| Formula | Space group | System | measured | Functional | Remark | Result |
|---|---|---|---|---|---|---|
| PtAg2F6 | No. 148 | silver-site zinc, 1/8 substitution | - | PBEsol | - | total spin moment per cell 0.997 μ_B; maximum spin magnetic moment on a single atom 0.200 μ_B |
| V2LaSi2C | No. 123 | neutral vanadium vacancy, supercell size: 24 atoms, reference: pure elements | - | MACE-MPA-0 (machine-learned potential) | - | defect formation energy 3.56 eV |
| AlPd3Sc2 | No. 164 | - | - | r2SCAN | - | average DOS within approximately ±0.4 eV of the Fermi level 0.527 states/eV per atom |
| SnGa2Te(110) surface | No. 122 | 10.9 Å slab | - | LDA | doubtful: it includes the strain energy of another functional's geometry | E_surf 0.59 J m-2 |
| ZnIrLa(11-20) surface | No. 187 | 10.8 Å slab | - | HSE06 | doubtful: it includes the strain energy of another functional's geometry | E_surf 1.09 J m-2 |
| SnGaAg2Sr | No. 44 | - | - | PBEsol | without LO-TO splitting | top zone-centre optical mode 205 cm-1 |
| Ta2BSe2 | - | P substituting for Se in a sheet, 1 in 14 | - | PBEsol | - | average DOS within approximately ±0.4 eV of the Fermi level 0.371 states/eV per atom |
| In8Ag(100) surface | No. 139 | 14.7 Å slab | - | PBEsol | - | work function φ 3.97 eV |
| CrMn4Ti3 | No. 229 | - | - | MACE-MPA-0 (machine-learned potential) | - | mean atomic volume 12.8 Å³ per atom |
| SnNb3S6 | No. 182 | niobium-site antimony (site 2 of 2), 1/12 substitution | - | MACE-MPA-0 (machine-learned potential) | - | energy of substitution 4.49 eV |
| CoScCs2Br6(10-10) surface | No. 164 | 19.7 Å slab | - | r2SCAN | - | maximum spin magnetic moment on a single atom 1.981 μ_B |
| Hf3STe5 | P3m1 | Sb substituting for Te (site 5 of 5), 1 in 20 | - | r2SCAN | - | average DOS within approximately ±0.4 eV of the Fermi level 0.204 states/eV per atom |
| NaFeF3 | Pnma | (100) surface, 8.5 Å film | - | PBEsol | - | ionization potential (IP) 3.78 eV |
| MgZn2-type Re2Zr | - | - | - | rSCAN | - | average DOS within approximately ±0.4 eV of the Fermi level 0.852 states/eV per atom |
| IrKCs2H6 | No. 225 | neutral cesium vacancy, supercell size: 40 atoms, reference: pure elements | - | vdW-DF2 | - | defect formation energy 3.02 eV |
| Sn2Zn6Sc6Si | No. 12 | - | - | PBEsol | - | average DOS within approximately ±0.4 eV of the Fermi level 0.703 states/eV per atom; formation energy referenced to the Cmmm phases of Sc2Zn2Sn and Sc2Zn2Si 10.91 meV/atom |
| PdMo2Hf3 | No. 65 | neutral hafnium vacancy (14-fold site), supercell size: 24 atoms, reference: pure elements | - | HSE06 | doubtful: it includes the strain energy of another functional's geometry | defect formation energy 4.24 eV |
| tetragonal rutile SnO2 | - | - | band gap 3.5 eV (n-type electrode) | HSE06 | - | theoretical largest gap near EF 2.796 eV; theoretical occupied-unoccupied gap 2.796 eV |
| ZnPS3 | - | neutral sulfur vacancy (site 2 of 3) in a sheet, supercell size: 30 atoms, reference: pure elements | - | LDA | doubtful: it includes the strain energy of another functional's geometry | defect formation energy 1.76 eV |
| Fe3Si | P63/mmc | (0001) surface, 6.1 Å film | - | rVV10 | - | average DOS within approximately ±0.2 eV of the Fermi level 1.050 states/eV per atom; electron spin polarization in an energy window around EF -16.55 %; maximum spin magnetic moment on a single atom 2.076 μ_B; E_MCA (positive: easy axis, negative: easy plane) 0.149 meV/atom; magnetocrystalline anisotropy energy per unit film area (positive for an easy axis) 1.320 mJ/m²; orbital moment m_orb of the most strongly magnetic element 0.054 μ_B |
| Pt3Fe5 | No. 65 | neutral iron-on-platinum antisite (next to 8 Fe and 4 Pt), supercell size: 32 atoms, chemical potential limit: Pt-rich | - | r2SCAN | - | defect formation energy 1.16 eV |
| NbTaHf2C4 | No. 139 | - | - | TM | - | average DOS within approximately ±0.4 eV of the Fermi level 0.272 states/eV per atom |
| Sn2Ni2ScLa(10-10) surface | No. 164 | 7.6 Å slab | - | HSE06 | - | theoretical band-gap energy 0.00 eV |
| Mo9NiSi6 | C2 | neutral Si-on-Mo antisite (15-fold site), 32-atom cell | - | LDA | - | average DOS within approximately ±0.4 eV of the Fermi level 0.620 states/eV per atom |